Simulation summary

## Al3B28 (space group P1)
r2SCAN results
mean Bader charge (Al): 2.27 e
mean Bader charge (B): -0.24 e

## K2CdBr2F2 (space group I4/mmm)
r2SCAN+rVV10 results
mean Bader charge (K): 0.86 e
mean Bader charge (Cd): 1.31 e
mean Bader charge (Br): -0.70 e
mean Bader charge (F): -0.82 e

## SrMg9Zn3 (space group C2/m)
r2SCAN results
mean Bader charge (Sr): 1.22 e
mean Bader charge (Mg): 0.94 e
mean Bader charge (Zn): -3.04 e

## Ti5RhZn4 (space group P4/mmm)
r2SCAN results
mean Bader charge (Ti): 1.17 e
mean Bader charge (Rh): -1.63 e
mean Bader charge (Zn): -1.06 e

## Rb2SnSb (space group Pbcm)
r2SCAN+rVV10 results
mean Bader charge (Rb): 0.72 e
mean Bader charge (Sn): -0.28 e
mean Bader charge (Sb): -1.16 e

## Sc11Pd4Al9 (space group Cmmm)
r2SCAN results
mean Bader charge (Sc): 1.43 e
mean Bader charge (Pd): -1.99 e
mean Bader charge (Al): -0.86 e

## La2PdCu3Zn4 (space group P-4m2)
r2SCAN results
mean Bader charge (La): 1.53 e
mean Bader charge (Pd): -0.86 e
mean Bader charge (Cu): -0.53 e
mean Bader charge (Zn): -0.15 e

## TmMoO4Br (space group P-1)
r2SCAN results
mean Bader charge (Tm): 2.26 e
mean Bader charge (Mo): 2.78 e
mean Bader charge (O): -1.08 e
mean Bader charge (Br): -0.70 e

## Sc3RhAl3Sn2 (space group P-62m)
r2SCAN results
mean Bader charge (Sc): 1.50 e
mean Bader charge (Rh): -3.74 e
mean Bader charge (Al): 1.23 e
mean Bader charge (Sn): -2.22 e

## Hf3Zr2Rh3 (space group Immm)
r2SCAN results
mean Bader charge (Hf): 1.35 e
mean Bader charge (Zr): 0.61 e
mean Bader charge (Rh): -1.76 e

## Ba3Rh4Ge4 (space group I-43m)
r2SCAN results
mean Bader charge (Ba): 1.21 e
mean Bader charge (Rh): -0.66 e
mean Bader charge (Ge): -0.25 e

## Rb2KNaH4 (space group Cmcm)
r2SCAN results
mean Bader charge (Rb): 0.77 e
mean Bader charge (K): 0.83 e
mean Bader charge (Na): 0.81 e
mean Bader charge (H): -0.79 e

## C24H24O2S6 (space group P-1)
r2SCAN+rVV10 results
mean Bader charge (C): 0.01 e
mean Bader charge (H): 0.04 e
mean Bader charge (O): -1.19 e
mean Bader charge (S): 0.19 e

## Tl4Bi3SbSe8 (space group R-3m)
r2SCAN+rVV10 results
mean Bader charge (Tl): 0.55 e
mean Bader charge (Bi): 1.14 e
mean Bader charge (Sb): 1.02 e
mean Bader charge (Se): -0.83 e

## ScHf2Pd3 (space group Imma)
r2SCAN results
mean Bader charge (Sc): 1.56 e
mean Bader charge (Hf): 1.66 e
mean Bader charge (Pd): -1.62 e

## Fe5Ga2Al (space group I4/mmm)
r2SCAN results
mean Bader charge (Fe): -0.23 e
mean Bader charge (Ga): -0.14 e
mean Bader charge (Al): 1.43 e

## Sr3Al4 (space group Immm)
r2SCAN results
mean Bader charge (Sr): 1.32 e
mean Bader charge (Al): -0.99 e

## HgBr2 (space group P-3m1)
r2SCAN+rVV10 results
mean Bader charge (Hg): 0.77 e
mean Bader charge (Br): -0.38 e

## Rb3Ce3ZrSe8 (space group R-3m)
r2SCAN+rVV10 results
mean Bader charge (Rb): 0.80 e
mean Bader charge (Ce): 1.81 e
mean Bader charge (Zr): 2.09 e
mean Bader charge (Se): -1.24 e

## Ni2InAl (space group P4/mmm)
r2SCAN results
mean Bader charge (Ni): -1.09 e
mean Bader charge (In): 0.32 e
mean Bader charge (Al): 1.86 e

## ZrCuGeAs (space group P4/nmm)
r2SCAN results
mean Bader charge (Zr): 1.61 e
mean Bader charge (Cu): 0.11 e
mean Bader charge (Ge): -0.61 e
mean Bader charge (As): -1.11 e

## CdMnCr4S8 (space group F-43m)
r2SCAN results
mean Bader charge (Cd): 0.94 e
mean Bader charge (Mn): 1.24 e
mean Bader charge (Cr): 1.43 e
mean Bader charge (S): -0.99 e

## Ca6CuZn (space group I4/mmm)
r2SCAN results
mean Bader charge (Ca): 0.67 e
mean Bader charge (Cu): -1.96 e
mean Bader charge (Zn): -2.07 e

## CaMgRh (space group Imma)
r2SCAN results
mean Bader charge (Ca): 1.24 e
mean Bader charge (Mg): 1.28 e
mean Bader charge (Rh): -2.52 e

## orthorhombic CaTa2O6
r2SCAN results
mean Bader charge (Ca): 1.65 e
mean Bader charge (Ta): 3.04 e
mean Bader charge (O): -1.29 e

## K2N3 (space group Fdd2)
r2SCAN+rVV10 results
mean Bader charge (K): 0.48 e
mean Bader charge (N): -0.32 e

## Zn3GaAl12 (space group P4/mmm)
r2SCAN results
mean Bader charge (Zn): -0.62 e
mean Bader charge (Ga): -0.89 e
mean Bader charge (Al): 0.23 e

## Rb4KCuSb2 (space group R-3m)
r2SCAN+rVV10 results
mean Bader charge (Rb): 0.69 e
mean Bader charge (K): 0.75 e
mean Bader charge (Cu): -0.38 e
mean Bader charge (Sb): -1.57 e

## SmNiB4 (space group I4/mmm)
r2SCAN results
mean Bader charge (Sm): 1.73 e
mean Bader charge (Ni): -0.09 e
mean Bader charge (B): -0.41 e

## Sr3SiP4 (space group Pnma)
r2SCAN results
mean Bader charge (Sr): 1.43 e
mean Bader charge (Si): 1.73 e
mean Bader charge (P): -1.51 e

## MoOs3 (space group P63/mmc)
r2SCAN results
mean Bader charge (Mo): 0.96 e
mean Bader charge (Os): -0.32 e

## Y3Rh2Sn3 (space group Cmcm)
r2SCAN results
mean Bader charge (Y): 1.67 e
mean Bader charge (Rh): -1.46 e
mean Bader charge (Sn): -0.70 e